1. Co4 Fe3 Ni3 [P3m1, #156]: DFT (r2SCAN) average DOS within approximately ±0.2 eV of the Fermi level 0.809 states/eV per atom, near-EF spin polarization -67.43 %, highest spin moment of any atom 2.868 μB
2. Co4 Ge1 Si1 Y2 [Amm2, #38], opposite spins on successive (010) layers: hybrid DFT (HSE06) calculated bandgap 0.0 eV
3. Fe1 Ga3 Ge2 Sc3 [P-62m, #189], ε_biax = +2% in the (10-10) plane, all other strains zero: DFT-PBEsol average DOS within approximately ±0.2 eV of the Fermi level 0.361 states/eV per atom, ΔE vs. the undeformed cell 9.980 meV atom⁻¹, mean in-plane normal stress in the tension-positive convention 4.673 GPa
4. Y2GeCl2 [R-3m]: vdW-DF3-opt2 heat of formation -1.8 eV/atom
5. Cs1 F6 Li1 Zr1 [P312, #149], under biaxial strain of +1.5% in the (0001) plane: DSH calculated bandgap 13.1 eV
6. Pt1 S6 Sn1 Zr1 [P3m1, #156], ε_biax = +1% in the (0001) plane, all other strains zero: rev-vdW-DF2 conduction-band effective mass 0.54 m_e
7. Cu1 In1 Pd1 Zr1 [F-43m, #216]: LDA (VWN) calculated bandgap 0.0 eV
8. magnesium metasilicate post-perovskite [Cmcm, #63], +1.2% [100] uniaxial strain: AK13 (remark: doubtful) hole conductivity effective mass (directional harmonic mean) 1.293 m_e